Computed values

According to HSE12s, NiCuAl (001) in No. 63 (3.8 Å thick layer) has a calculated E_gap of 0.0 eV.
At the hybrid DFT (HSE06) level, Ba8Ir4AlGa3 in R3m shows a calculated E_gap of 0.0 eV.
At the hybrid DFT (HSE06) level, Bi2AsS2 (010) in No. 12 (4.0 Å thick layer) shows a calculated E_gap of 1.6 eV.
At the DFT (r2SCAN) level, the (100) surface of ScCuSSe in C2/m (6.2 Å film) shows a calculated E_gap of 0.9 eV.
According to WC, Pd3Ag4 (100) in No. 71 (4.2 Å thick layer) has a calculated E_gap of 0.0 eV.
At the hybrid DFT (HSE06) level, the (11-20) surface of CaScB4 in P6/mmm (6.3 Å film) shows a calculated E_gap of 0.0 eV.
According to DFT (r2SCAN), SrRh2Ga2 in No. 139 has a calculated E_gap of 0.0 eV.
According to DFT (PBEsol), AlN in P42/mnm has a calculated E_gap of 3.8 eV. Experimentally, AlN (hexagonal, P63mc) has a band gap of 6.0 eV.
According to OFR2, VOs in No. 221 has a calculated E_gap of 0.0 eV.
According to r2SCAN+SOC, K2SnBr4 in No. 12 has a calculated E_gap of 2.6 eV.
At the HSEsol+SOC level, SrAuAl6 in No. 123 shows a calculated E_gap of 0.0 eV.
At the hybrid DFT (HSE06) level, a (110) thin film of lanthanum dititanate (La2Ti2O7) (approximately 12 Å thick, indexed in the unit cell of the ordered structure) shows a calculated E_gap of 5.5 eV.
At the hybrid DFT (HSE06) level, In2ZrSe3 in No. 11 shows a calculated E_gap of 0.3 eV.
According to DFT (PBEsol), Co2PtNi8 (100) in No. 12 (6.1 Å thick layer) has a calculated E_gap of 0.0 eV.
At the DFT (r2SCAN) level, the (001) surface of RhCo in C2/m (17.3 Å film) shows a calculated E_gap of 0.0 eV.
According to DFT (PBEsol), LaEu2Al6Ge6 in No. 162 has a calculated E_gap of 0.0 eV.
At the DFT (r2SCAN) level, YBiSb4O8BrCl in No. 107 shows a calculated E_gap of 1.0 eV.
At the PBEsol+DMFT level, CrMn2Si (110) in No. 123 (5.9 Å thick layer) shows a calculated E_gap of 0.0 eV.
At the hybrid DFT (HSE06) level, Mg2Pt3Si in No. 166 shows a calculated E_gap of 0.0 eV.
According to HSE12, Fr2NbSeBr5 in No. 107 has a calculated E_gap of 2.8 eV.
At the DFT (PBEsol) level, Sc4TiSb5 (100) in No. 139 (8.1 Å thick layer) shows a calculated E_gap of 0.0 eV.
At the HISS level, NaFeO6I in No. 149 shows a calculated E_gap of 3.9 eV.
At the HSE06+D3 level, an atomically thin sheet of ZrOTe in No. 129 (1-layer-thick film) shows a calculated E_gap of 1.5 eV.
At the hybrid DFT (HSE06) level, RuAl12 (001) in No. 204 (3.7 Å thick layer) shows a calculated E_gap of 0.0 eV.